Computed values

| crystal | symmetry | case | method | computed bandgap energy [eV] |
|---|---|---|---|---|
| Nb2Ru3In(110) slab | P4/mmm | film thickness 9.0 Å | HISS | 0.0 |